Simulation summary

Task: estimate the PET-OMat-S (machine-learned potential) result for the (001) surface of VNbO4 (C2/m) (18.7 Å film).
Answer: E<sub>surf</sub> 0.65 J/m^2

Q: What does GGA-PBEsol give for a (001)-oriented surface of monoclinic CuO<sub>4</sub>U (P2<sub>1</sub>/c) (film thickness 11.4 Å)?
A: The E<sub>surf</sub> is 0.77 J/m^2.

Q: What does HSE give for the (110) surface of Y2ZrAs3 (I4/mmm) (11.2 Å film) (remark: doubtful: it includes the strain energy of another functional's geometry)?
A: The E<sub>surf</sub> is 0.63 J/m^2.

Q: What does PET-OMat-S (machine-learned potential) give for a (11-20)-oriented surface of trigonal CdHgS<sub>2</sub> (P3m1) (film thickness 10.4 Å)?
A: The E<sub>surf</sub> is 0.21 J/m^2.

Q: What does GGA-PBEsol give for a (100)-oriented surface of tetragonal AsCdK (P4/nmm) (film thickness 6.8 Å)?
A: The E<sub>surf</sub> is 0.48 J/m^2.

Task: estimate the optPBE-vdW result for a (11-20)-oriented surface of hexagonal CsSe<sub>4</sub>TlY<sub>2</sub> (P-6m2) (film thickness 4.1 Å) (remark: doubtful: it includes the strain energy of another functional's geometry).
Answer: E<sub>surf</sub> 0.46 J/m^2

Task: estimate the MACE-MPA-0 (machine-learned potential) result for a (010)-oriented surface of monoclinic Pb<sub>4</sub>SSe<sub>4</sub>Sn (C2/m) (film thickness 8.5 Å).
Answer: E<sub>surf</sub> 0.19 J/m^2

Task: estimate the SCAN result for a (010)-oriented surface of monoclinic Pb<sub>4</sub>SSe<sub>3</sub> (C2/m) (film thickness 10.7 Å) (remark: doubtful: it includes the strain energy of another functional's geometry).
Answer: E<sub>surf</sub> 0.47 J/m^2

Q: What does r²SCAN give for a (010)-oriented surface of orthorhombic BiGaO<sub>4</sub> (Cmmm) (film thickness 10.1 Å)?
A: The E<sub>surf</sub> is 0.72 J/m^2.

Q: What does r²SCAN give for the (001) surface of Sc2MoO6 (P42/mnm) (18.5 Å film)?
A: The E<sub>surf</sub> is 1.45 J/m^2.

Task: estimate the r²SCAN result for the (010) surface of OsBiSe (P21/c) (9.6 Å film).
Answer: E<sub>surf</sub> 0.98 J/m^2

Task: estimate the SevenNet-l3i5 (machine-learned potential) result for a (001)-oriented surface of orthorhombic NiTi<sub>3</sub> (Cmcm) (film thickness 6.1 Å).
Answer: E<sub>surf</sub> 1.28 J/m^2

Q: What does r²SCAN give for a (100)-oriented surface of tetragonal Ga<sub>2</sub>Pd<sub>7</sub>Sc (I4/mmm) (film thickness 8.0 Å)?
A: The E<sub>surf</sub> is 1.61 J/m^2.

Task: estimate the PET-OMat-S (machine-learned potential) result for a (110)-oriented surface of tetragonal CaMoO<sub>4</sub> (I4<sub>1</sub>/amd) (film thickness 10.4 Å).
Answer: E<sub>surf</sub> 0.46 J/m^2

Task: estimate the r²SCAN result for a (100)-oriented surface of tetragonal CoGaPtTi (I-4m2) (film thickness 3.9 Å).
Answer: E<sub>surf</sub> 2.11 J/m^2

Q: What does HSE give for a (110)-oriented surface of tetragonal FePt<sub>2</sub>W (P4/mmm) (film thickness 5.8 Å) (remark: doubtful: it includes the strain energy of another functional's geometry)?
A: The E<sub>surf</sub> is 2.69 J/m^2.

Task: estimate the HSE result for the (100) surface of YCoRuGe2 (I-4m2) (6.1 Å film) (remark: doubtful: it includes the strain energy of another functional's geometry).
Answer: E<sub>surf</sub> 2.10 J/m^2

Task: estimate the TM result for a (10-11)-oriented surface of rhombohedral Co<sub>2</sub>Ni<sub>2</sub>Pd (R-3m) (film thickness 8.8 Å) (remark: doubtful: it includes the strain energy of another functional's geometry).
Answer: E<sub>surf</sub> 2.59 J/m^2

Task: estimate the HISS result for a (110)-oriented surface of tetragonal Au<sub>5</sub>ScY<sub>4</sub> (P4/mmm) (film thickness 7.4 Å) (remark: doubtful: it includes the strain energy of another functional's geometry).
Answer: E<sub>surf</sub> 1.14 J/m^2

Task: estimate the optB86b-vdW result for a (110)-oriented surface of tetragonal Mg<sub>2</sub>SeTe (I-42d) (film thickness 17.5 Å) (remark: doubtful: it includes the strain energy of another functional's geometry).
Answer: E<sub>surf</sub> 0.53 J/m^2

Task: estimate the GAM result for a (010)-oriented surface of monoclinic AgBi<sub>2</sub>FS<sub>3</sub> (P2<sub>1</sub>/m) (film thickness 9.8 Å) (remark: doubtful: it includes the strain energy of another functional's geometry).
Answer: E<sub>surf</sub> 0.19 J/m^2

Task: estimate the GGA-PBEsol result for a (101)-oriented surface of tetragonal AlPd<sub>3</sub> (I4/mcm) (film thickness 4.4 Å).
Answer: E<sub>surf</sub> 1.71 J/m^2

Measurements on CdO (Fm-3m) find a mean surface energy of 0.5 J/m² (rough surface enthalpy from heat of dissolution of powder, heat of solution calorimetry).
Task: estimate the GGA-PBEsol result for a (0001)-oriented surface of hexagonal CdO (P6<sub>3</sub>/m) (film thickness 3.7 Å).
Answer: E<sub>surf</sub> 0.58 J/m^2

Q: What does GGA-PBEsol give for a (110)-oriented surface of tetragonal In<sub>2</sub>TaTi (P4/mmm) (film thickness 8.3 Å)?
A: The E<sub>surf</sub> is 1.47 J/m^2.